Simulation summary

crystal; space group; method; remark; energy of mixing from Y2CoPtC and Y2CoPtB in the P4/mmm structure [meV/atom]
Pt2Co2Y4BC; I4/mmm, no. 139; r²SCAN; doubtful: the cell and its end members may not have kept one structure; 2.331